Simulation summary

Q: What does WC give for a (11-20)-oriented surface of rhombohedral CdInAlO4 (R3m) (6.7 Å thick film)?
A: The electron affinity is 4.88 eV.

Q: What does GGA-PBE give for Li2Al2Si3GeO12 (P1)?
A: The volumetric mass density is 3.356 g/cm³, the mean NN distance is 1.712 Å, the a-axis length is 5.324 Å, the cell length b is 6.422 Å, the lattice constant c is 6.505 Å and the avg. distance from Ge to its 4 NNs is 1.758 Å.

Task: estimate the GGA-PBEsol result for Ti replacing Zr in cubic ordered Hf0.25Zr0.75C (Pm-3m) (1 in every 12 substituted).
Answer: electronic DOS in a window of about ±0.4 eV centered on the Fermi energy 0.155 states/eV per atom

Task: estimate the GGA-PBE result for the (110) surface of AuIn4 (Ccce) (11.4 Å film).
Answer: surface energy 0.44 J m⁻²

Task: estimate the GGA-PBE result for orthorhombic Al12P10SbAs (Amm2).
Answer: hole effective mass (harmonic mean over directions) 0.396 m0, G_H 44.52 GPa, aggregate Young's modulus Y (VRH) 112.1 GPa, highest phonon frequency at q = 0 for the cell used in the calculation 447.0 cm^-1 and ΔH_mix relative to Al6P5As (Pmm2) and Al6P5Sb (Pmm2) 1.588 meV per atom

Q: What does PET-OMat-S+D3(BJ) (machine-learned potential) give for a neutral Se monovacancy (next to 3 In) in a sheet of ordered In0.5Ga0.5Se (supercell of 36 atoms at an in-plane biaxial strain of +2%, chemical potentials of the pure elements)?
A: The energy of formation is 1.83 eV.

Q: What does GGA-PBEsol give for tetragonal MoGeSi (I4mm)?
A: The electronic DOS in a window of about ±0.4 eV centered on the Fermi energy is 0.195 states/eV per atom.

Q: What does GGA-PBEsol give for a (010) film of FeNiB (~8 Å slab cut parallel to {100} of the tetragonal parent structure, with Pd occupying the outermost Fe sites)?
A: The electronic DOS in a window of about ±0.2 eV centered on the Fermi energy is 0.693 states/eV per atom, the degree of spin polarisation around E_F is -28.27 % and the maximum site-projected spin moment is 1.685 μ_B.